{"compound": "Ni impurity in a Σ7 [-111](321) symmetric tilt boundary of BCC Mo", "system": "sitting substitutionally on Mo positions, solute excess counted as 5.38 solute atoms per nm²", "method": "LAK + Landauer transport", "remark": "the same calculation in r2SCAN missed its lab check on pure metals' clean boundaries; the solute changed the boundary's structure; may not be converged", "solute contribution to the specific grain boundary resistance [fΩ m²]": 0.264, "RA [fΩ m²]": 1.07, "1 − T̄ (T̄ = mean electron transmission probability) [%]": 55.0, "conductance per area from the Landauer formula [×10¹⁵ S/m²]": 0.5162}
{"compound": "Ru substituting for Al at the Σ5 (210)[001] symmetric tilt grain boundary in CsCl-type NiAl", "system": "1.36 solute atoms per nm²", "method": "r²SCAN + Landauer transport", "remark": "this method missed its lab check on pure metals' clean boundaries; may not be converged", "solute contribution to the specific grain boundary resistance [fΩ m²]": 0.146, "RA [fΩ m²]": 0.964, "1 − T̄ (T̄ = mean electron transmission probability) [%]": 49.5, "conductance per area from the Landauer formula [×10¹⁵ S/m²]": 0.5136}
{"compound": "Mg at the Σ7 (111) twist grain boundary of fcc Cu", "system": "sitting substitutionally on Cu positions, solute excess counted as 2.58 solute atoms per nm²", "method": "r²SCAN + Landauer transport", "remark": "this method missed its lab check on pure metals' clean boundaries; the solute changed the boundary's structure; may not be converged", "solute contribution to the specific grain boundary resistance [fΩ m²]": 0.008, "RA [fΩ m²]": 0.112, "1 − T̄ (T̄ = mean electron transmission probability) [%]": 11.1, "conductance per area from the Landauer formula [×10¹⁵ S/m²]": 0.9919}
{"compound": "Mg at the Σ9 (114)[1-10] symmetric tilt boundary in body-centred cubic W", "system": "sitting substitutionally on W positions, solute excess counted as 2.35 solute atoms per nm²", "method": "PBEsol + Landauer transport", "remark": "the same calculation in r2SCAN missed its lab check on pure metals' clean boundaries; the functionals differ widely on the added resistance; may not be converged", "solute contribution to the specific grain boundary resistance [fΩ m²]": 0.1, "RA [fΩ m²]": 1.32, "1 − T̄ (T̄ = mean electron transmission probability) [%]": 55.7, "conductance per area from the Landauer formula [×10¹⁵ S/m²]": 0.4215}
{"compound": "W at the Σ5 (001) twist grain boundary in fcc Rh", "system": "substituting for Rh, 2.77 solute atoms per nm²", "method": "r²SCAN + Landauer transport", "remark": "this method missed its lab check on pure metals' clean boundaries; the solute changed the boundary's structure; may not be converged", "solute contribution to the specific grain boundary resistance [fΩ m²]": 0.098, "RA [fΩ m²]": 0.496, "1 − T̄ (T̄ = mean electron transmission probability) [%]": 54.1, "conductance per area from the Landauer formula [×10¹⁵ S/m²]": 1.092}
{"compound": "fcc Ir asymmetric Σ75 grain boundary (3 -4 0)/(2 -11 10) (52.2°) with interstitial C", "system": "160 sites prescreened with a machine-learned potential, this one at rank 113 from the most stable, 0.9 solute atoms per square nanometre", "method": "PBEsol + Landauer transport", "remark": "the same calculation in r2SCAN missed its lab check on pure metals' clean boundaries", "solute contribution to the specific grain boundary resistance [fΩ m²]": 0.055, "RA [fΩ m²]": 0.628, "electron reflection coefficient R (mean), (3 -4 0) side incidence [%]": 56.5, "electron reflection coefficient R (mean), (2 -11 10) side incidence [%]": 55.9, "conductance per area from the Landauer formula [×10¹⁵ S/m²]": 0.8954}
{"compound": "F at the (10-13)[1-210] symmetric tilt grain boundary in hcp Ru", "system": "sitting substitutionally on Ru positions, solute excess counted as 2.25 solute atoms per nm²", "method": "r²SCAN + Landauer transport", "remark": "this method missed its lab check on pure metals' clean boundaries; may not be converged", "solute contribution to the specific grain boundary resistance [fΩ m²]": 0.173, "RA [fΩ m²]": 0.491, "1 − T̄ (T̄ = mean electron transmission probability) [%]": 46.3, "conductance per area from the Landauer formula [×10¹⁵ S/m²]": 0.9430}
{"compound": "S substituting for Cu at the Σ5 (310)[001] symmetric tilt grain boundary in θ-CuAl2", "system": "solute coverage 1.1 atoms/nm²", "method": "LAK + Landauer transport", "remark": "the same calculation in r2SCAN missed its lab check on pure metals' clean boundaries; may include another fault beside the boundary; may not be converged", "solute contribution to the specific grain boundary resistance [fΩ m²]": 0.18, "RA [fΩ m²]": 0.704, "1 − T̄ (T̄ = mean electron transmission probability) [%]": 39.0, "conductance per area from the Landauer formula [×10¹⁵ S/m²]": 0.5544}